DFT results

[rev-vdW-DF2] Sn2PtS4Se2 (P-3m1), substitutional P impurity at the S site (next to 3 Sn), 1-in-16 replacement: cell parameter a = 3.726 angstrom, c-axis lattice parameter = 16.27 angstrom, mean dopant–neighbour distance over the 3 closest atoms = 2.601 angstrom, change in cell volume per atom = -2.554 %